Ta3BC2 (Pmmm) was studied in r2SCAN meta-GGA, where its density equals 14.25 g cm⁻³, its energy above the lowest-energy combination of other phases equals 17 meV per atom, its atomization energy per atom equals 8.28 eV atom⁻¹ and its N(EF) equals 0.27 per eV per atom.
Fe2PdAg (P4/nmm) was studied in r2SCAN meta-GGA, where its density equals 9.63 g cm⁻³, its energy above the lowest-energy combination of other phases equals -7 meV per atom, its atomization energy per atom equals 4.15 eV atom⁻¹ and its N(EF) equals 0.42 per eV per atom.
Within revTPSS, IrLaSi (P213) is found to have a magnetic moment per atom of 0.00 Bohr magnetons per atom.
Ca3Mn4NaTe8 (P-3m1) was studied in r2SCAN meta-GGA, where its formation energy equals -1.07 eV atom⁻¹.
beta-tellurium trioxide was studied in AFQMC on cohesion (against r²SCAN), where its auxiliary-field quantum Monte Carlo correction to the cohesive energy equals -0.07 eV atom⁻¹.
Within r2SCAN meta-GGA, CaCdO3TeV (P21) is found to have a density of 4.89 g cm⁻³, an energy above the lowest-energy combination of other phases of 151 meV per atom, an atomization energy per atom of 4.83 eV atom⁻¹ and a N(EF) of 0.03 per eV per atom.
Within r2SCAN meta-GGA, a (101) slab of AlMnTa (Cmcm) is found to have a vacuum work function of 4.17 eV.
Within r²SCAN+U, by a search for non-collinear orders, Cu2FeO7Rh3 (P63/mmc) is found to have a net magnetic moment (non-collinear calculation) of 0.00 μB per formula unit.
HfIrO6Pt (P21/c) was studied in r²SCAN+rVV10, where its volume equals 10.9 Å³ per atom.
A (201) slab of N2TiZr2 (C2/m) was studied in r2SCAN meta-GGA, where its vacuum work function equals 2.79 eV.
I11Mn2Rb7 (P1) was studied in r²SCAN+U+rVV10, where its bulk modulus B equals 11 GPa.
Y2MgSe4 (C2/m) was studied in HSE06 hybrid DFT, where its computed band gap equals 2.42 eV.
Within DFT (PBEsol), GaNbTi6 (Amm2) is found to have a shear modulus μ of 38.7 GPa and a Young's modulus (Y) of 105 GPa.
Within HSE06 hybrid DFT, HfNa2S3 (C2/c) is found to have a magnetic moment per atom of 0.00 Bohr magnetons per atom.
Within r2SCAN meta-GGA, the (112) surface of TiCrIr2 (I4/mmm) is found to have a vacuum work function of 4.57 eV.
Within r2SCAN meta-GGA, GeMn3Nb4 (I4/mmm) is found to have a volume of 16.2 Å³ per atom.
AlFeSb (P4mm) was studied in r²SCAN+rVV10, where its density equals 6.32 g cm⁻³, its energy above the lowest-energy combination of other phases equals 217 meV per atom, its atomization energy per atom equals 3.80 eV atom⁻¹ and its N(EF) equals 0.60 per eV per atom.
Within r²SCAN+rVV10, Bi2LaO6Sc (P1) is found to have a density of 7.88 g cm⁻³, an energy above the lowest-energy combination of other phases of 34 meV per atom and an atomization energy per atom of 5.65 eV atom⁻¹.
LiO2Ta (R3m) was studied in r2SCAN meta-GGA, where its density equals 9.52 g cm⁻³ and its atomization energy per atom equals 6.36 eV atom⁻¹.
C6CaFe3La2 (Amm2) (double counting: fixed, bands: r2scan, kelvin: 600) was studied in r²SCAN+DMFT at 600 K with a fixed double counting, where its magnetic-ion character at the poorer band edge in DMFT, set to 0 if gapless or if a wide band determines the gap equals 0.00 %.
Pt3Ta (P63/mmc) (spin polarisation off) was studied in r2SCAN meta-GGA, where its formation energy equals -0.74 eV atom⁻¹.
Within r2SCAN meta-GGA, MnSb3 (Im-3) is found to have a density of 6.26 g cm⁻³, an energy above the lowest-energy combination of other phases of 55 meV per atom, an atomization energy per atom of 2.78 eV atom⁻¹ and a N(EF) of 0.36 per eV per atom.
Within r²SCAN+rVV10, CdSb4Se4 (P-3m1) is found to have a formation energy of -0.29 eV atom⁻¹.
Within r2SCAN meta-GGA, a (130) slab of CuO2Ti4 (Cmcm) is found to have a surface energy σ of 1.68 J/m².